Ba₃Ni₂Al₂ [Pbcm] / r2SCAN / electrons per atom (filled shells, Ba 5p): 5.9 / band centre from the Fermi level (filled shells, Ba 5p): -13.91 eV / electrons per atom (filled shells, Ni 3d): 9.0 / band centre from the Fermi level (filled shells, Ni 3d): -1.45 eV / electrons per atom (filled shells, Al 3p): 2.9 / band centre from the Fermi level (filled shells, Al 3p): -1.51 eV
Ba₃Ag₂Zn₃ [Cmcm] / r2SCAN / width of hyperbolic range: 0.00 eV / mean interband ε2 from 800 to 2500 nm: 42
Pd7ZnSb2Te2 [I4/mmm] / r2SCAN / reflectance (450 nm): 59 % / reflectance (550 nm): 62 % / reflectance (633 nm): 69 % / reflectance (650 nm): 70 %
bradaczekite (NaCu₄(AsO₄)₃) / r2SCAN / magnetic moment: 0.00 μB/atom
MgRh₂Zn₈ [C2/m] / r2SCAN / interband ε2 (3 eV): 15 / interband ε2 (5 eV): 6.6
Ca₂Ag₃InGe₄ [P-4m2] / r2SCAN / electrons per atom (filled shells, Ge 4s): 1.6 / band centre from the Fermi level (filled shells, Ge 4s): -8.45 eV / electrons per atom (filled shells, Ge 4p): 3.3 / band centre from the Fermi level (filled shells, Ge 4p): -2.90 eV
Y₃Ir₂PtIn₂Sn [Amm2] / r2SCAN / interband ε2 (3 eV): 14 / interband ε2 (5 eV): 7.8
SrCa2Cu2 [P4/mbm] / r2SCAN / interband ε2 (0.5 eV): 76 / interband ε2 (0.75 eV): 45 / interband ε2 (1 eV): 33 / interband ε2 (1.25 eV): 24 / interband ε2 (1.5 eV): 18 / interband ε2 (2 eV): 9.1